crystal	method	result
Al-doped 4H-SiC (10^20.2 cm⁻³) grown at 2000 °C with an anion share of 1	VASP (PBEsol)	log10 hole carrier concentration (cm-3) 19.77; log10 of the compensating charge density in cm⁻³ 16.11; solute supersaturation Δμ -0.329 eV
GaSb–AlSb alloy (40% AlSb) doped with Ge to 10^19.33 cm⁻³, grown at 450 °C, anion share 0 and a hydrogen partial pressure of 10^−3 bar, with a post-growth anneal at 350 °C	VASP (PBEsol with hybrid band edges)	log10 hole carrier concentration (cm-3) 19.30; E_A − E_V 0.0187 eV; log10 of the compensating charge density in cm⁻³ 17.82; solute supersaturation Δμ -0.0717 eV
700 °C-grown Ge with 10^20.3/cm³ Ga doping	VASP (PBEsol with hybrid band edges)	log10 hole carrier concentration (cm-3) 20.30; log₁₀(solubility/cm⁻³) 20.49
ZnTe:As,In ([As] = 10^20.6 cm⁻³, [In] = 10^20.5 cm⁻³) grown at 1000 °C with anion share 0.25	HSE (33% exact exchange) defect energies in mass action	log10 hole carrier concentration (cm-3) 19.84; log₁₀(solubility/cm⁻³) 20.55; solute supersaturation Δμ 0.103 eV
cadmium-doped GaSe with a dopant concentration of 10^18.1 cm⁻³, grown at 700 °C and anion share 1	HSE06 defect energies in mass action	log10 hole carrier concentration (cm-3) 16.15; log₁₀(solubility/cm⁻³) 16.49; solute supersaturation Δμ 0.554 eV
GaSb grown in a hydrogen ambient (10^−1 bar, 500 °C, anion share 0.7) with Zn at a doping level of 10^19.95 cm⁻³ and given a post-growth anneal at 400 °C	VASP (PBEsol with hybrid band edges)	log10 hole carrier concentration (cm-3) 19.95; log10 of the compensating charge density in cm⁻³ 15.78; solute supersaturation Δμ -0.121 eV
GaP, doped with 10^18.3 cm⁻³ Mg, grown at 800 °C with anion share 0.9 and 10^−1.5 bar of hydrogen, annealed at 625 °C	VASP (PBEsol)	log10 hole carrier concentration (cm-3) 18.20; E_A − E_V 0.0392 eV; solute supersaturation Δμ -0.00362 eV
phosphorus-doped ZnTe with a dopant concentration of 10^19.66 cm⁻³, grown at 1000 °C and anion share 0.22	HSE (33% exact exchange) defect energies in mass action	log10 hole carrier concentration (cm-3) 19.62
lithium-doped CuI with a dopant concentration of 10^19.25 cm⁻³, grown at 250 °C and anion share 0.6	VASP (PBEsol with hybrid band edges)	log10 hole carrier concentration (cm-3) 18.59; E_A − E_V 0.150 eV; log10 of the compensating charge density in cm⁻³ 17.28; log₁₀(solubility/cm⁻³) 21.27; solute supersaturation Δμ -0.210 eV
niobium-doped MoSe2 with a dopant concentration of 10^20.6 cm⁻³, grown at 900 °C and anion share 0.8	our DFT code (r²SCAN)	log10 hole carrier concentration (cm-3) 20.60; E_A − E_V 0.0840 eV; log₁₀(solubility/cm⁻³) 20.85; solute supersaturation Δμ -0.150 eV
GaAs with 32% AlAs, doped with 10^19.5 cm⁻³ Be, grown at 900 °C with anion share 0.5	VASP (PBEsol)	log10 hole carrier concentration (cm-3) 19.50; log10 of the compensating charge density in cm⁻³ 14.37; log₁₀(solubility/cm⁻³) 20.59; solute supersaturation Δμ -0.521 eV
silicon containing 10^19.65 Ga atoms/cm³ and 10^16 P atoms/cm³, heat-treated at 600 °C following growth in a 10^−4 bar hydrogen ambient at 1100 °C	VASP (PBEsol)	log10 hole carrier concentration (cm-3) 19.65; E_A − E_V 0.0362 eV; log₁₀(solubility/cm⁻³) 20.22; solute supersaturation Δμ -0.195 eV
WSe2, doped with 10^20.6 cm⁻³ Ta, grown at 600 °C with anion share 0.3	VASP (PBEsol)	log10 hole carrier concentration (cm-3) 20.60; E_A − E_V 0.0789 eV; solute supersaturation Δμ -0.140 eV
GaAs, doped with 10^16.5 cm⁻³ Be, grown at 480 °C with anion share 0.8	VASP (PBEsol)	log10 hole carrier concentration (cm-3) 16.65; log₁₀(solubility/cm⁻³) 20.40; solute supersaturation Δμ -0.989 eV
SnSe, doped with 10^20.2 cm⁻³ Na, grown at 700 °C with anion share 0.6	VASP (PBEsol with hybrid band edges)	log10 hole carrier concentration (cm-3) 20.19; log₁₀(solubility/cm⁻³) 20.31; solute supersaturation Δμ -0.0510 eV
GaAs grown in a hydrogen ambient (10^−1 bar, 675 °C, anion share 1) with Zn at a doping level of 10^16.4 cm⁻³ and given a post-growth anneal at 400 °C	VASP (PBEsol with hybrid band edges)	log10 hole carrier concentration (cm-3) 16.04; log₁₀(solubility/cm⁻³) 19.69; solute supersaturation Δμ -1.23 eV